FeAsO4 (ferric arsenate) [C2], Co-for-Fe substitution, substituted fraction x = 1/4
functional: DFT (PBEsol)
cell spin magnetic moment: 1 μ_B
largest atomic spin magnetic moment: 3.683 μ_B

Cu2GaAlS2Se2 [C2], Cl-for-S substitution, 25% Cl doping
functional: PBEsol+U
remark: doubtful: the moment doesn't fit the electron count, so bands are partly filled on this k-mesh
cell spin magnetic moment: 0.894 μ_B
largest atomic spin magnetic moment: 0.246 μ_B